{"compound": "AgZnBi", "space_group": "C2/m, No. 12", "method": "r2SCAN", "calculated band gap [eV]": 0.0}
{"compound": "Ca₂CoO₃", "space_group": "Immm, No. 71", "method": "PBEsol", "calculated band gap [eV]": 0.0}